{"formula": "bare Cu(111) versus methylated amorphous SiO2 (a model of SiOCH), with 2.8 Si-CH3 and 1.4 OH per nm²", "case": "initial uptake of (1,3-cyclohexadiene)(methylcyclopentadienyl)iridium with no inhibitor, precursor at 10 Pa", "xc": "transition-state theory on optB88-vdW//r2SCAN+rVV10 (no better than guessing on published processes)", "remark": "r2SCAN+rVV10 missed its lab check on sticking probabilities; first steps on ideal surfaces, not a film's selectivity; one patch of a glass that a learned potential made; the limits are for a further step that takes 1 s or no time; the slab may have a lower form; this approach missed its lab check on selectivity", "lower bound on log10 of the ratio of uptake rates, Cu(111) to SiOCH, at 350 °C": 1.7, "upper bound on log10 of the uptake-rate ratio, Cu(111) to SiOCH, at 350 °C": 3.5}